DFT results

Q: What does SevenNet-l3i5 (machine-learned potential) give for RbLaZr2O6 (P4/mmm)?
A: The G_VRH is 79.55 GPa, the Young's modulus (Voigt–Reuss–Hill average) is 203.5 GPa, the elastic stiffness coefficient c11 is 281.2 GPa, the elastic stiffness coefficient c12 is 73.19 GPa, the elastic stiffness coefficient c13 is 89.11 GPa and the elastic stiffness coefficient c33 is 319.2 GPa.

Q: What does GGA-PBE give for InAu3O2 (Pmma)?
A: The G_VRH is 4.76 GPa and the Young's modulus (Voigt–Reuss–Hill average) is 13.86 GPa.

Q: What does PET-OMat-S (machine-learned potential) give for orthorhombic CoNi2B3 (cobalt nickel boride) (Cmcm, no. 63)?
A: The G_VRH is 115.3 GPa, the Young's modulus (Voigt–Reuss–Hill average) is 302.8 GPa, the energy relative to the ordered Amm2 structure is -1.437 meV/atom, the νH is 0.313, the polycrystalline P-wave velocity is 7.632 km/s and the polycrystalline transverse sound velocity is 3.983 km/s.

Task: estimate the Stillinger-Weber (force field) result for Hg4S2TeSe (P-4m2).
Answer: G_VRH 18.25 GPa, Young's modulus (Voigt–Reuss–Hill average) 49.27 GPa, elastic stiffness coefficient c11 76.22 GPa, elastic stiffness coefficient c12 38.54 GPa, elastic stiffness coefficient c13 47.16 GPa and elastic stiffness coefficient c33 75.62 GPa